Simulation summary

Q: What does PBEsol on r²SCAN+rVV10 geometries give for an unsupported ultrathin film of rutile-phase TiO₂ (P42/mnm) consisting of 10 cation planes parallel to (101) (uncovered surfaces) (remark: not checked against measurements; these methods wrongly put other TiO2 phases below rutile)?
A: The energy relative to the bulk rutile (P42/mnm) phase is 177.6 meV per cation.